MS1 run on Ti2ZrHfN4 (space group Pmmm) (remark: doubtful: it includes the strain energy of another functional's geometry) finished: ΔEf = -1.7 eV atom⁻¹
HSE06 hybrid DFT run on SnAg2Sb (space group R3m) (remark: doubtful: it includes the strain energy of another functional's geometry) finished: ΔEf = 0.1 eV atom⁻¹
HSE06 hybrid DFT run on Nb4CP2N (space group P-3m1) (remark: doubtful: it includes the strain energy of another functional's geometry) finished: ΔEf = -1.0 eV atom⁻¹
r2SCAN meta-GGA run on Zn2Cd2Se3Te (space group R3m) finished: ΔEf = -0.7 eV atom⁻¹
r²SCAN+D3(BJ) run on PtCl2Br2 (space group P2/m) (remark: doubtful) finished: ΔEf = -0.6 eV atom⁻¹
SevenNet-0 (machine-learned potential) run on AlCu6Ge (space group P-6m2) finished: ΔEf = -0.1 eV atom⁻¹
AM05 run on L12 SnNi3 finished: ΔEf = -0.2 eV atom⁻¹ [experiment: SnNi3 (P63/mmc): formation enthalpy -97.3 kJ/mol (298 K)]
SOGGA run on chalcopyrite BeSiAs2 (remark: doubtful: it includes the strain energy of another functional's geometry) finished: ΔEf = -0.2 eV atom⁻¹
DFT (PBEsol) run on BiAuRb2 (space group Cmcm) finished: ΔEf = -0.4 eV atom⁻¹
HSE06 hybrid DFT run on AgCoZnGa (space group F-43m) finished: ΔEf = -0.1 eV atom⁻¹
DFT (PBEsol) run on RbRhS2 (space group P-3m1) finished: ΔEf = -0.8 eV atom⁻¹
HSE06 hybrid DFT run on BaSrAg2P2 (space group P-3m1) finished: ΔEf = -0.8 eV atom⁻¹
SCAN+rVV10 run on CuPtMg2 (space group Fm-3m) finished: ΔEf = -0.6 eV atom⁻¹
SevenNet-0 (machine-learned potential) run on PbLiBr3 (space group P21/m) finished: ΔEf = -1.3 eV atom⁻¹
DFT (PBEsol) run on PtCu (space group P4/nmm) finished: ΔEf = -0.1 eV atom⁻¹
DFT (PBEsol) run on Al4CuRu (space group R-3m) finished: ΔEf = -0.2 eV atom⁻¹